MgZn₂S₃ in #156 by PBEsol+D3 -> formation energy -1.07 eV per atom
Na₂AgI₃ in #164, +1.6% (0001) biaxial strain by PBEsol -> lattice constant a 4.493 Å, lattice constant c 10.66 Å, density 4.763 g/cm³, mean distance to the nearest neighbour 3.115 Å, shortest distance from I to its first shell of neighbours 3.040 Å, longest distance from I to its first shell of neighbours 3.208 Å
rhombohedral BiFeO₃ by PBEsol (remark: doubtful) -> hole mass (harmonic mean over directions) 2.860 m_e
Ti₅NiAs₂ in #140 by PBE -> formation energy -0.70 eV per atom
Cd8SSeTe6 in Pmm2, -0.5% biaxial strain in the (100) plane by PBE -> energy relative to the unstrained cell 0.418 meV/atom, mean in-plane stress, positive in tension -0.329 GPa
NbMnPb₂Si₂ in #12 by PBEsol -> volume 19.0 Å³ per atom
Sc₄InN₅ in #139, -0.75% (001) biaxial strain by PBE -> energy relative to the unstrained cell 1.772 meV/atom, mean in-plane stress, positive in tension -3.053 GPa
InCuSc2O4 in P-6m2 by PBE -> bulk modulus 121 GPa
Ti in #229 by revPBE -> calculated band gap 0.00 eV [measured: band gap = 0 eV (β (bcc), metallic, no gap)]
HfTiN₂ in #59, at 3 gigapascals by LDA -> density of states at the Fermi level 0.295 states/eV per atom
Si3GeO8 in Pmmm, +1.5% uniaxial strain along [100] by LDA (VWN) -> calculated smallest direct gap 3.837 eV
Cr2O3 in R-3c by LDA -> lattice constant a 4.711 Å, lattice constant c 13.84 Å, density 5.695 g/cm³, mean distance to the nearest neighbour 1.908 Å, shortest distance from Cr to its first shell of neighbours 1.908 Å, longest distance from Cr to its first shell of neighbours 1.975 Å [measured: a = 4.954 Å (hexagonal), density = 5.21 g/cm³ (eskolaite, 298 K)]